{"formula": "amorphous InGaZnO4 (cooled at 3 K/ps)", "case": "Ga atom (bonded to 4 O; 2.40 Å from the defect) at interstitial H (charge +1; as a hydroxyl; nearest metals Ga at 2.4 Å, In at 2.6 Å, Zn at 2.7 Å, Zn at 2.7 Å and Ga at 2.9 Å)", "xc": "r²SCAN", "remark": "not checked against measurements; a learned potential made the glass; without the cell's charged background, about 0.2 eV higher per unit of positive charge; with the core hole its sign may differ", "initial-state contribution to the Ga 1s binding energy shift from the average over Ga atoms in the defect-free film [eV]": 0.24, "initial-state Ga 1s core-level binding energy shift relative to the same atom in the defect-free structure [eV]": 0.47}
{"formula": "amorphous form of Ga2O3", "case": "Ga atom (bonded to 4 O; 3.20 Å from the defect) at interstitial H (charge -1; as H on metal; nearest metals Ga at 1.6 Å, Ga at 2.0 Å, Ga at 2.7 Å, Ga at 2.8 Å and Ga at 3.2 Å)", "xc": "r²SCAN", "remark": "not checked against measurements; a learned potential made the glass; usually not the lowest form at this charge; without the cell's charged background, about 0.2 eV higher per unit of positive charge; with the core hole its sign may differ", "initial-state contribution to the Ga 1s binding energy shift from the average over Ga atoms in the defect-free film [eV]": 0.07, "initial-state Ga 1s core-level binding energy shift relative to the same atom in the defect-free structure [eV]": 0.04}